Computed values

Formula & Space group & System & Functional & Energy of formation [eV/atom] & expt. \\
\hline
LiMgSbO4 & Imma & no spin & r2SCAN+rVV10 & -2.22 & - \\
La$_{2}$O & Fd$\bar{3}$m & - & DFT-r2SCAN & -1.90 & - \\
Mn2Pd7Sn3 & I4/mmm & - & DFT-r2SCAN & -0.51 & - \\
RuBe$_{2}$ & Fd$\bar{3}$m & - & DFT-r2SCAN & -0.36 & - \\
ordered Hf$_{0.25}$Zr$_{0.75}$ & P6/mmm & - & DFT-r2SCAN & -0.02 & - \\
ZrGeO4 & I41/a & - & DFT-HSE06 & -2.66 & - \\
Sr(OH)$_{2}$ & Pnma & - & r2SCAN+rVV10 & -2.01 & formation enthalpy = -959 kJ/mol (298 K) \\
Sr$_{2}$PtB$_{10}$ & Pbam & - & DFT-r2SCAN & -0.51 & - \\
RbScTe$_{2}$ & R$\bar{3}$m & - & DFT-r2SCAN & -1.47 & - \\
BaRh$_{12}$B$_{6}$ & R$\bar{3}$m & - & DFT-r2SCAN & -0.38 & - \\
ordered ZnTe$_{0.25}$Se$_{0.75}$ & I$\bar{4}$2m & - & DFT-r2SCAN & -0.77 & - \\
MgInF$_{5}$ & C2/c & - & r2SCAN+rVV10 & -3.14 & - \\